r2SCAN+rVV10 predicts that the band of the symmetric C-H stretch of CH3 bonded to C (one mode per cell) at the reacting site after the step Pt(MeCp)Me3 → Pt(MeCp)Me2* + Me* on (2×2)-O/Ru(0001), 0.25 ML in hcp hollow sites (1.0 nm² supercell) (remark: such values missed their lab check in r2SCAN+rVV10; the product may have lower forms) has a harmonic wavenumber of 3019 cm-1, an anharmonic wavenumber (Morse estimate) of 2891 cm-1 and a harmonic wavenumber with D in place of H of 2171 cm-1.
r²SCAN gives a carbon–yttrium defect pair (C_O–Y_Hf) in hafnium zirconate (HfZrO4) (space group Pc) (polar orthorhombic phase, Hf and Zr in alternate (001) planes, charge +1, at a 3-fold site of O, C1 symmetry, local vibrational mode: the only one) (remark: its lab check passed, but had no case like this) a harmonic wavenumber of 943 cm-1 and a harmonic wavenumber (¹³C in place of ¹²C at the defect's C) of 914 cm-1.
PBEsol gives the band of the bend of CH bonded to two C, Ir and Pt (the 3rd highest in wavenumber of 4 such; one mode per cell) at the reacting site after the step Pt(MeCp)Me3 → C9H15Pt* + H* (Pt(MeCp)Me3 dissociates at a C-H bond of the ring's methyl) on p(2×2)-O on Ir(111) at a quarter monolayer in fcc hollows (1.0 nm² supercell) (remark: such values missed their lab check in r2SCAN+rVV10; the product may have lower forms) a harmonic wavenumber of 895 cm-1.
r2SCAN+rVV10 predicts that the band of the bend of OH bonded to Ga (mixed with the bend of OH bonded to Ga and In; bend of OH bonded to two Zn; one mode per cell) at the reacting site after the step O-AlCl2* + H2O → O-AlCl(OH)* + HCl (earlier: AlCl3 monomer binds at O-H and loses Cl as HCl) on a-InGaZnO4 (6.9 OH/nm²) (1.2 nm² supercell) (remark: such values missed their lab check in r2SCAN+rVV10; one small patch, and a learned potential made the glass; noisy force constants; the product may have lower forms) has a harmonic wavenumber of 891 cm-1.
RPBE at r2SCAN's lattice predicts that Ge on Ga's site next to interstitial F in wurtzite GaN (space group P63mc) (charge 0, Cs symmetry, local vibrational mode: the 2nd highest of 8 found about its light atoms) (remark: further local modes may be missing) has a harmonic wavenumber of 790 cm-1.
r²SCAN gives a scandium–silicon defect pair (Sc_Si–Si_C) in 4H-carborundum (4H polytype, charge +3, Cs symmetry, local vibrational mode: the 3rd highest of 3, mostly of atoms other than the defect's Si, in a phonon gap) (remark: its lab check passed, but had no case like this) a harmonic wavenumber of 645 cm-1.
r2SCAN+rVV10 gives the band of the N-C stretch of CH3 bonded to N (mixed with the C-C stretch of CH3 bonded to C; the lower in wavenumber of 2 such; one mode per cell) at the reacting site before the step (O)2Hf(NEtMe)2* + H2O → (O)2Hf(NEtMe)(OH)* + HNEtMe (earlier: Hf(NEtMe)4 binds at O-H and loses NEtMe as HNEtMe, then the grafted group loses NEtMe as HNEtMe to another O-H) on a-SiO2 (4.1 OH/nm²) (1.5 nm² supercell) (remark: such values missed their lab check in r2SCAN+rVV10; one small patch, and a learned potential made the glass) a harmonic wavenumber of 1004 cm-1.
rev-vdW-DF2 predicts that the band of the rock of CH3 bonded to Si (the highest in wavenumber of 3 such; 3 modes per cell) at the reacting site after the step SiMe3(NMe2) → SiMe3* + NMe2* on clean Ag(111) (1.2 nm² supercell) (remark: such values missed their lab check in r2SCAN+rVV10; the product may have lower forms) has a harmonic wavenumber (intensity-weighted mean) of 810 cm-1.
r2SCAN+rVV10 predicts that the band of the Ge-H stretch of GeH2 bonded to C and Si (the higher in wavenumber of 2 such; one mode per cell) at the reacting site after the step GeH3CH3(g) → GeH2CH3* + H* (at the two atoms of one dimer (bare Si and bare Si)) on pristine Si(001)(2×1) (2.4 nm² supercell) (remark: the product may have lower forms) has a harmonic wavenumber of 2126 cm-1, an anharmonic wavenumber (Morse estimate) of 2048 cm-1 and a harmonic wavenumber with D in place of H of 1514 cm-1.
rev-vdW-DF2 gives the band of the wag of SH2 bonded to Zn (mixed with the rock of SH2 bonded to Zn; the higher in wavenumber of 2 such; 2 modes per cell) at the reacting site before the step S-H* + MoO2Cl2 → S-MoO2Cl* + HCl on ZB ZnS(110) at a coverage of 1 H2S per top-layer Zn (2/3 as H2S*, 1/3 as SH* + H*) (1.2 nm² supercell) a harmonic wavenumber (intensity-weighted mean) of 626 cm-1.
RPBE at r2SCAN's lattice predicts that a carbon–nitrogen defect pair (C_O–N_O) in alpha-aluminium oxide (space group R-3c) (charge +2, C1 symmetry, local vibrational mode: the 2nd highest of 2) (remark: its lab check passed, but had no case like this; may lie within the host's longitudinal optical band) has a harmonic wavenumber of 886 cm-1.
PBEsol predicts that the band of the bend of OH bonded to two Hf (the highest in wavenumber of 3 such; one mode per cell) at the reacting site after the step O-H* + O-MoO2Cl* → (O)2MoO2* + HCl (earlier: MoO2Cl2 binds at O-H and loses Cl as HCl) on hydroxyl-covered monoclinic HfO2(001) with 7.6 bridged OH groups per nm² (1.1 nm² supercell) (remark: such values missed their lab check in r2SCAN+rVV10; the product may have lower forms) has a harmonic wavenumber of 1261 cm-1.
PBEsol gives the band of the S-H stretch of SH bonded to Ge and Hf (one mode per cell) at the reacting site after the step S-H* + HfCl4 → S-HfCl3* + HCl on (2×1)-reconstructed Ge(100) surface with each dimer capped by one SH and one H and all SH on the same side of the row (1.3 nm² supercell) (remark: the product may have lower forms) a harmonic wavenumber of 2557 cm-1.
PBEsol gives the band of the C-C stretch of CH bonded to two C and Ru (the lower in wavenumber of 2 such; one mode per cell) at the reacting site after the step RuCp2 → Ru(C5H5)* + C5H5* on clean W(110) (1.1 nm² supercell) (remark: such values missed their lab check in r2SCAN+rVV10; the product may have lower forms) a harmonic wavenumber of 1117 cm-1.
rev-vdW-DF2 gives the band of the rock of CH3 bonded to Si (mixed with the antisymmetric Si-C stretch of CH3 bonded to Si; the 3rd highest in wavenumber of 4 such; 2 modes per cell) at the reacting site after the step SiMe3(NMe2) → SiMe3* + NMe2* on uncovered InP(110) (1.5 nm² supercell) (remark: the product may have lower forms) a harmonic wavenumber (intensity-weighted mean) of 738 cm-1.
rev-vdW-DF2 predicts that the band of the Si-N stretch of NH2 bonded to Si (3 modes per cell) at the reacting site before the step N-H* + Mo(NtBu)2(NMe2)2 → N-Mo(NtBu)2(NMe2)* + HNMe2 on β-Si3N4(0001) with NH2 and NH coverages of 6.0 and 6.0 nm⁻² (1.5 nm² supercell) (remark: such values missed their lab check in r2SCAN+rVV10) has a harmonic wavenumber (intensity-weighted mean) of 810 cm-1.
RPBE at r2SCAN's lattice predicts that an aluminum–yttrium defect pair (Al_La–Y_La) in hexagonal lanthanum(III) oxide (space group P-3m1) (charge 0, C1 but nearly Cs symmetry, local vibrational mode: the 2nd highest of 4, mostly of atoms other than the defect's Al) (remark: its lab check passed, but had no case like this) has a harmonic wavenumber of 658 cm-1.
RPBE at r2SCAN's lattice predicts that a nitrogen–hydrogen defect pair (N_O–H_i) in cassiterite (tin(IV) oxide) (charge 0, Cs symmetry, local vibrational mode: the 3rd highest of 4, a bend or wag of H across its bond to N) has a harmonic wavenumber of 955 cm-1.
HSE06 at r2SCAN's lattice gives silicon-site boron (B_Si) in sinoite (disilicon dinitride oxide) (charge +1, C1 symmetry, local vibrational mode: the 3rd highest of 3, in a phonon gap) (remark: its lab check passed, but had no case like this) a harmonic wavenumber of 806 cm-1.
PBEsol at r2SCAN's lattice predicts that a nitrogen–hydrogen defect pair (N_P–H_i) in gallium monophosphide (GaP) (charge -1, C2v symmetry, local vibrational mode: the highest of 6, an asymmetric Ga-H-Ga stretch) (remark: the cell may be too small) has a harmonic wavenumber (64-site cell, one k-point) of 1258 cm-1.
r2SCAN+rVV10 predicts that the band of the antisymmetric C-H stretch of CH3 bonded to Si (6 modes per cell) at the reacting site after the step O-H* + SiMe3(NMe2) → O-SiMe3* + HNMe2 on TiN(111) with a full next-N-site layer of O, one in three of them bearing H (0.9 nm² supercell) (remark: such values missed their lab check in r2SCAN+rVV10; an idealized termination; the product may have lower forms) has a harmonic wavenumber (intensity-weighted mean) of 3098 cm-1, an anharmonic wavenumber (Morse estimate) of 2971 cm-1 and a harmonic wavenumber with D in place of H of 2290 cm-1.
PBEsol gives the band of the Ti-Cl stretch of Cl bonded to Mo and Ti (one mode per cell) at the reacting site after the step TiCl3* → TiCl2* + Cl* (earlier: TiCl4 dissociates at its bond to Cl) on clean Mo(110) (1.1 nm² supercell) (remark: such values missed their lab check in r2SCAN+rVV10; the product may have lower forms) a harmonic wavenumber of 361 cm-1.
r²SCAN predicts that a tin–fluorine defect pair (Sn_Ge–F_i) in zinc blende SiGe (an ordered alloy, charge +1, C1 but nearly Cs symmetry, local vibrational mode: the 3rd highest of 5 found about its light atoms, mostly of atoms other than the defect's F) (remark: the defect has a further local mode, which wasn't calculated) has a harmonic wavenumber of 428 cm-1, a harmonic wavenumber (64-site cell, one k-point) of 425 cm-1 and a harmonic wavenumber (³⁰Si in place of ²⁸Si at a Si 1.68 Å from the defect's F) of 422 cm-1.
PBEsol predicts that an oxygen–phosphorus defect pair (O_S–P_S) in 2H-molybdenum(IV) sulfide (2H polytype, at the measured lattice, charge -1, C3v symmetry, local vibrational mode: the 3rd highest of 3, mostly of atoms other than the defect's O and P, in a phonon gap) (remark: its lab check passed, but had no case like this) has a harmonic wavenumber of 242 cm-1.
PBEsol at r2SCAN's lattice predicts that a sodium–silicon defect pair (Na_Zn–Si_Zn) in zinc monoxide (ZnO) (charge +1, C1 symmetry, local vibrational mode: the 3rd highest of 4) (remark: its lab check passed, but had no case like this) has a harmonic wavenumber of 790 cm-1.
HSE06 at r2SCAN's lattice gives B on Al's site next to Si on Al's site in wurtzite AlN (space group P63mc) (charge -1, C1 symmetry, local vibrational mode: the highest of 4, mainly a stretch of N-Si) a harmonic wavenumber of 980 cm-1.
r2SCAN+rVV10 gives the band of the in-plane vibration of H bonded to three Rh (the lower in wavenumber of 2 such; one mode per cell) at the reacting site after the step H2O → OH* + H* (H2O dissociates at a bond to H) on clean Rh(111) (1.0 nm² supercell) (remark: such values missed their lab check in r2SCAN+rVV10; the product may have lower forms) a harmonic wavenumber of 744 cm-1 and a harmonic wavenumber with D in place of H of 526 cm-1.
PBEsol at r2SCAN's lattice gives a sodium–hydrogen defect pair (Na_Cu–H_i) in cuprite (dicopper oxide) (charge +1, C1 symmetry, local vibrational mode: the 3rd highest of 6, a bend or wag of H across its bond to O) (remark: the structure may be metastable in r2SCAN) a harmonic wavenumber of 741 cm-1.
PBEsol predicts that an oxygen–hydrogen defect pair (O_Se–H_i) in 2H-tungsten(IV) selenide (2H polytype, at the measured lattice, charge 0, C3v symmetry, local vibrational mode: the 2nd highest of 4, a bend or wag of H across its bond to O, 2-fold degenerate) has a harmonic wavenumber (72-site cell, one k-point) of 741 cm-1.
PBEsol gives the band of the bend of OH bonded to two Zr (the highest in wavenumber of 4 such; 4 modes per cell) on hydroxylated monoclinic ZrO2(001), with 7.5 bridging OH per nm² (1.1 nm² cell) (remark: such values missed their lab check in r2SCAN+rVV10) a harmonic wavenumber (intensity-weighted mean) of 1050 cm-1.
HSE06 at r2SCAN's lattice gives a carbon–tellurium defect pair (C_As–Te_As) in aluminium arsenide (AlAs) (charge 0, Cs symmetry, local vibrational mode: the 3rd highest of 13 found about its light atoms, mainly a stretch of Al-C) (remark: further local modes may be missing) a harmonic wavenumber (64-site cell, one k-point) of 613 cm-1.